dissociative ionization of gas-phase MoClBr$_{2}$ by electron impact to give MoBr$_{2}$⁺ + Cl + 2e⁻ was studied in ωB97M-V//ωB97X-D3(BJ) (remark: not checked against measurements), where its thermochemical threshold at 0 K equals 12.43 eV.
A Hf atom (bonded to 6 O at 1.99 to 2.24 Å and 1 Cl at 2.90 Å; bonded to the added Cl; 3.0 Å into the amorphous HfO2 from the electrode's outer plane) at Cl on N's site (in the electrode's outer plane) in a stack of amorphous HfO2 between TiN(001) electrodes with 5.2 more O per nm² was studied in r²SCAN ΔSCF (remark: atoms' shifts narrowly missed their lab check; one small model of the interface; the stack has a lower, rebuilt form; includes a wider rearrangement of the stack; atoms move off their sites; the oxide's binding energies are probably too high), where its Hf 4f binding-energy shift from gaseous HfF$_{4}$ (Fermi-level reference for the solid, vacuum-level reference for the gas) equals -8.44 eV.
Within r²SCAN ΔSCF on r²SCAN+rVV10 geometries, an Os atom (bonded to 4 O) of gaseous osmium tetroxide (OsO4) (molecule in isolation) (remark: its lab check passed, but lacked some of these elements; functionals disagree widely; less sure for a transition metal in a compound) is found to have a core-level Os 4f7/2 binding-energy shift (relative to Os bonded to 10 C in gaseous OsCp2) of 9.17 eV, an initial-state part of the Os 4f7/2 shift (relative to Os bonded to 10 C in gaseous OsCp2) of 7.85 eV and a final-state (screening) part of the Os 4f7/2 shift (relative to Os bonded to 10 C in gaseous OsCp2) of 1.32 eV.
nickel impurity at the (11$\bar{2}$1)[1$\bar{1}$00] symmetric tilt boundary in hexagonal close-packed ruthenium (Γ = 1/0.84 atoms/nm²) was studied in DFT-PBEsol (remark: the same calculation in r2SCAN missed its lab check), where its segregation energy at the preferred site with respect to the substitutional position in bulk Ru (negative = exothermic) equals -0.42 eV.
Within rev-vdW-DF2, CHCHCHC adsorbed on the Ir (211) facet (remark: this method missed its lab check) is found to have a formation energy (reference species: CH$_{4}$(g), H$_{2}$(g)) of 3.04 eV.
Within r²SCAN + defect scattering theory, Rh substituting for Si in NiSi (Pnma, no. 62) (remark: not checked against measurements) is found to have a Tr(Δρ$_{0}$)/(3c) (c → 0) of 23.9 μΩ cm per at.%, a dilute-limit defect resistivity per at.% for current along a of 15.7 μΩ cm per at.%, a b-axis residual resistivity per atomic percent in the dilute limit of 22.2 μΩ cm per at.% and a dilute-limit defect resistivity per at.% for current along c of 34.0 μΩ cm per at.%.
An In atom (neighbours O at 2.07, 2.09, 2.28, 2.37 and 2.37 Å; nearest metal Zn at 3.14 Å; 2.11 Å from the defect) with the most spin in its sphere at an O vacancy (charge +1; the missing O was bonded to 2 In and 1 Zn; nearest metals In at 2.1 Å, In at 2.1 Å, Zn at 2.7 Å, Zn at 3.6 Å and Zn at 3.7 Å) in low-density a-InGaZnO$_{4}$ model with ρ = 5.53 g·cm⁻³ was studied in DFT-r2SCAN (remark: not checked against measurements; a learned potential made the glass; it may ionize in a larger cell; this method's Ga and In couplings were 30 to 70% too small in two measured radicals; the isotropic part lacks core polarization; this form is never the stable one in HSE06), where its Fermi contact term for ¹¹⁵In equals 2487 MHz, its principal ¹¹⁵In hyperfine coupling constant of least magnitude equals 2438 MHz, its middle eigenvalue of the In-115 hyperfine matrix (ordered by magnitude) equals 2441 MHz and its ¹¹⁵In hyperfine coupling tensor principal component (largest in magnitude) equals 2582 MHz.
Within r²SCAN+rVV10, the etch step F2(g) → F (on a further H) + F (on the site's neighbour Si), with the surface's Si-H parted, which frees HF (the first reaction of F2 near the Si-Si chain bond of (*Si)(*SiH)2SiF) on slab of Si(110) whose top-layer atoms are each capped with one H (1.25 nm² surface cell) is found to have a ZPE correction to ΔE$_{rxn}$ (product relative to separated reactants) of 0.11 eV.
the gas-phase reaction MgCp(NiPr2) → MgCp + NiPr2 was studied in a collision-limit estimate on ωB97M(2)//PBE0-D3(BJ) (remark: not checked against measurements), where its common logarithm of an upper bound on the high-pressure-limit rate constant in s⁻¹ at 200 °C equals -13.7, its common logarithm of an upper bound on the high-pressure-limit rate constant in s⁻¹ at 300 °C equals -8.0 and its common logarithm of an upper bound on the high-pressure-limit rate constant in s⁻¹ at 400 °C equals -4.0.
Within one-shot HSE06 on r²SCAN+rVV10 orbitals and geometries, a free-standing (101) film of 5 cation layers cut from tetragonal (P42/nmc) HfO2 (indexed on a 3.6 × 3.6 × 5.2 Å cell, with 4 H2O taken up on each face per 45 Å² cell) (remark: not checked against measurements) is found to have a relative energy of the parent bulk polymorph, referenced to bulk monoclinic P21/c of 155.5 meV per cation.
Within ωB97M-V//ωB97X-D3(BJ), the unimolecular gas-phase decomposition of the rearranged FeH$_{2}$(CO) monocation to FeH(CO)⁺ + H (remark: not checked against measurements) is found to have an E$_{diss}$ at 0 K of 3.15 eV.
A Cl atom (bonded to Si, and to Mo of the surface) of intact adsorbed SiMe3Cl on clean Mo(110) surface (adsorbed at an areal density of 0.89/nm²) was studied in r²SCAN on r²SCAN+rVV10 geometries (remark: at best metastable, as a reacted form is lower), where its Cl Bader charge (ground state) equals -0.79 e, its Cl Bader charge (core-hole state, incl. hole charge) equals -0.15 e and its change in adsorbate Bader electron population from the ground state to the core-hole state (overestimates electron transfer) equals 0.36.
The etch step *AlBr + *Br → AlBr2(g) (the Al is an adatom, and takes Br from the terrace) on RuAl(110) bearing 1.0 Br per nm² on the terrace (1.00 nm² surface cell) was studied in RPBE//r²SCAN+rVV10 (remark: not checked against measurements; its electronic state is in doubt; r2SCAN+rVV10's magnetism here may be an artefact; the open-shell product is less sure), where its reaction energy to the separated products equals 3.04 eV and its energy change on desorption of the gaseous product equals 2.72 eV.
Within r²SCAN+rVV10, an unsupported 8-cation-layer (011) slab cleaved from ferroelectric o-Hf$_{0.5}$Zr$_{0.5}$O$_{2}$ (Pca21) (polar axis c, Hf and Zr in alternate planes, in-plane lattice relaxed, with areas as cut, with 1 × (OH⁻ added on the positive face and H⁺ added on the negative face) per 37 Å² cell) (remark: not checked against measurements) is found to have an average cation Bader charge in cation layer 7 (counted from the positive polar surface) of 2.68 e and an average cation Bader charge in cation layer 8 (counted from the positive polar surface) of 2.62 e.
An In atom (with a share of the trapped electrons; neighbours O at 2.08, 2.09, 2.24 and 2.29 Å; nearest metal Zn at 2.58 Å; 1.68 Å from the defect) at an O vacancy (charge 0; the missing O was bonded to 3 In and 1 Zn; nearest metals In at 1.7 Å, Zn at 1.8 Å, In at 2.2 Å, In at 3.0 Å and In at 3.3 Å) in a-InZnO (In:Zn = 2:1) was studied in HSE06 on r²SCAN geometries (remark: such values missed their lab check, which had only other elements; a learned potential made the glass; it may ionize in a larger cell), where its ¹¹⁵In quadrupolar coupling constant C_Q equals 222 MHz and its quadrupolar asymmetry parameter η$_{Q}$ equals 0.14.
Within PBE0-D3(BJ) on r²SCAN+rVV10 geometries, the reaction Si-O + HF → Si-F + H-O of one molecule with one Si-O bond in OSG (SiCOH) with one methyl group per three Si atoms (modeled as Si$_{30}$C$_{10}$O$_{55}$H$_{30}$) (single site chosen for a low-energy transition state: bond length 1.64 Å, Si under attack with 3 O and 1 C neighbors, departing O with 2 Si neighbors and a bond angle of 124°) (remark: the same calculation in r2SCAN+rVV10 missed its lab check on reaction energies; the glass is a bond-switching model) is found to have an E(product) − E(empty glass) − E(free molecule) of -0.52 eV.
Within HSE06 + Boltzmann transport with a constant mean free path, Re$_{4}$Si$_{2}$Y (P4$_{2}$/mnm, no. 136) (cell and coordinates from the r²SCAN meta-GGA) (remark: the same calculation in r2SCAN missed its lab check; so anisotropic that a polycrystal's value can lie far from the mean) is found to have a Hall carrier concentration n$_{H}$ at 295 K (from the magnitude of the mean R$_{H}$) of 6.34 ×10²² cm⁻³ and a Hall mobility at 295 K normalized to a 1 nm mean free path of 0.522 cm² V⁻¹ s⁻¹.
Within ωB97M-V//ωB97X-D3(BJ), the gas-phase dissociative electron attachment e⁻ + Ge(O)Me → GeMe + O⁻ (remark: not checked against measurements) is found to have a thermochemical threshold at 0 K of 3.06 eV.
a (110)-oriented SrTiO$_{3}$/CaZrO$_{3}$ perovskite superlattice (1/1 cation-layer stacking, stress-free) was studied in HSE06 on r²SCAN+rVV10 geometries (remark: not checked against measurements), where its total energy relative to the perovskite end members (0.5 SrTiO$_{3}$ + 0.5 CaZrO$_{3}$) equals 90.2 meV per formula unit.
Within DFT-HSE06, Sb substituting for N in β-N$_{4}$Si$_{3}$ (charge -1, spin 1/2, on the N site with 3 Si at a mean 1.74 Å, about Cs symmetry, nucleus: Sb with 3 Si at 2.36 to 2.39 Å, part of the defect, 2.36 Å from the atom with the most spin) (remark: this charge is never the stable one) is found to have an electric quadrupole coupling eQV_zz/h of the antimony-121 nucleus of 387 MHz, an electric field gradient asymmetry parameter of 0.40, a site spin magnetisation (Voronoi-cell integration) of 0.006 electrons, a site-projected net spin of s character (PAW sphere) of -0.001 electrons, a p-orbital spin population in the atom's PAW sphere of -0.003 electrons and a d contribution to the site's PAW-sphere spin magnetisation of 0.004 electrons.
Within DFT-HSE06, N on O's site in bixbyite In2O3 (Ia-3) (charge 0, spin 1/2, about C1 symmetry, nucleus: In with 5 O at 2.10 to 2.21 Å and 1 N at 2.48 Å, 2.48 Å from the atom with the most spin) (remark: the isotropic part lacks core polarization) is found to have a principal ¹¹⁵In hyperfine coupling constant of smallest magnitude of -158 MHz, an A(¹¹⁵In) principal value (second largest in magnitude) of -207 MHz and a largest-magnitude principal value of the ¹¹⁵In hyperfine tensor of -208 MHz.
Within CCSD(T)//ωB97X-D3(BJ), gaseous HfH(NMe2) (name: (dimethylamido)hydridohafnium) (remark: not checked against measurements; spin-contaminated) is found to have a first VDE of the corresponding monoanion of 0.31 eV.
H$_{2}$* dissociation to 2 H* on Ni(111) was studied in harmonic transition-state theory on optB88-vdW//rev-vdW-DF2 (remark: the same calculation in rev-vdW-DF2 missed its lab check on barriers; it probably has a faster way to split), where its log10 of the forward rate coefficient in s⁻¹ at 200 °C equals 12.8, its log10 of the forward rate coefficient in s⁻¹ at 300 °C equals 12.9, its log10 of the forward rate coefficient in s⁻¹ at 400 °C equals 12.9, its log10 of the reverse rate constant in s⁻¹ at 300 °C, per site at unit coverages equals 7.0 and its log10 of the reactive sticking coefficient at 300 °C equals -0.2.
diffusion of the Si vacancy along the coincidence interface of Si-terminated CoSi2(111) with two sheets of graphene (3:7 surface unit cell match, twist angle 10.9°, graphene strain 0.1% and 0.1%) was studied in RPBE+D4 (remark: the same calculation in r2SCAN missed its lab check; an idealized interface; its dispersion energy is unsure), where its diffusion barrier along [$\bar{1}$01] equals 1.41 eV, its diffusion barrier along [1$\bar{2}$1] equals 1.41 eV, its migration barrier along the easiest direction, referenced to bulk equals -0.45 eV and its migration barrier in the easiest direction minus the bulk's, plus the segregation energy equals -1.56 eV.
The reaction Ga* + CH3CN(g) → Ga(CH3CN)* at a top Ga atom (originally bonded to 3 F and 2 O) on fluorinated β-Ga2O3(010), with 11.6 F per nm² (1.37 nm² cell) was studied in rev-vdW-DF2//r²SCAN+rVV10 (remark: not checked against measurements; the surface is metastable, as it has a lower form), where its ligand uptake energy (negative = exothermic) equals -1.35 eV.
the aqueous cleavage of the Sn-O bond of Sn(OH)3-OIn(OH)2(H2O) (a cluster model of an oxide of In, Ga, Zn or Sn, such as IGZO or ITO) by oxalic acid (3 further explicit waters, etchant at 1 mol/L, a path on which the metal first binds the new group) was studied in B3LYP-D4/C-PCM (remark: this method missed its lab check; the metal has fewer neighbors than in many solids, so may react far more easily than its film; the metal may hold too few waters; ωB97M-V's barriers on metals are below measured ones; forms with a further bridge, which can be much lower, were left out), where its increase in Gibbs energy at 25 °C across the pair of points setting the barrier in ωB97M-V equals 62.4 kJ mol⁻¹.
an Au atom dissolved interstitially in amorphous As$_{2}$Se$_{3}$ (q = 0, average of the lowest-energy sites of the cells) was studied in DFT-r2SCAN (remark: not checked against measurements; a learned potential made the glass; the guest binds to a flaw of the glass in some cells; charge or spin leaves the guest in some cells), where its incorporation energy with respect to bulk Au equals 0.51 eV and its E$_{sol}$ vs. isolated Au atom equals -2.92 eV.
Si–N bond rupture upon H$_{3}$PO$_{4}$ attack on the silicon nitride model compound Si(NH$_{2}$)(OH)$_{2}$-NHSiH$_{3}$ in aqueous media (3 added explicit waters, c(etchant) = 1 mol/L, along the associative path) was studied in r²SCAN-D4/SMD//B3LYP-D4 (remark: this method missed its lab check), where its ΔG$_{PC}$ relative to isolated reactants (T = 25 °C) equals -39.7 kJ mol⁻¹.
An O atom (bonded to 2 In, 1 Ga and 1 Zn at 1.83 to 2.46 Å) in amorphous In-Ga-Zn oxide (In:Ga:Zn = 2:3:1) (defect-free, quenched sample 1) was studied in HSE06 on r²SCAN geometries (remark: such values missed their lab check; a learned potential made the glass; the sign means little, as η is near 1), where its oxygen-17 quadrupolar coupling C_Q equals 3.41 MHz.
the gas-phase reaction Ru(MeCp)(dmpd) + H2 → Ru(dmpd)H + MeCpH (dmpd: 2,4-dimethylpentadienyl) was studied in ωB97M-V//PBE0-D3(BJ) (remark: not checked against measurements), where its molar enthalpy of reaction, Δ_rH_m, at 298 K equals 296.5 kJ mol⁻¹, its reaction Gibbs energy, Δ$_{r}$G, at T = 298 K and p = 1 bar equals 273 kJ mol⁻¹, its reaction Gibbs energy, Δ$_{r}$G, at T = 500 K and p = 1 bar equals 257 kJ mol⁻¹ and its reaction Gibbs energy, Δ$_{r}$G, at T = 700 K and p = 1 bar equals 242 kJ mol⁻¹.
Within LAK on r²SCAN geometries, an In atom (neighbours O at 2.12, 2.13, 2.15, 2.18, 2.29 and 2.31 Å; nearest metal In at 3.11 Å; 2.67 Å from the defect) at interstitial H (charge +1; as a hydroxyl; nearest metals In at 2.6 Å, In at 2.7 Å, In at 2.8 Å, Ga at 3.0 Å and In at 3.2 Å) in amorphous In-Ga-Zn-O (In:Ga:Zn = 10:1:1) (remark: such values missed their lab check, which had only other elements; a learned potential made the glass) is found to have a ¹¹⁵In quadrupolar coupling constant C_Q of -72 MHz and a quadrupolar asymmetry parameter η$_{Q}$ of 0.72.
Within DFT-PBEsol, Pt2Al (Pmma) (r2SCAN structure, axes b < c < a) is found to have a G/A (ballistic) across (001) of 0.107 ×10¹⁵ S/m², a G/A (ballistic) across (100) of 0.136 ×10¹⁵ S/m², a G/A (ballistic) across (010) of 0.154 ×10¹⁵ S/m², a G/A (ballistic) across (110) of 0.156 ×10¹⁵ S/m², a G/A (ballistic) across (101) of 0.113 ×10¹⁵ S/m² and a G/A (ballistic) across (011) of 0.147 ×10¹⁵ S/m².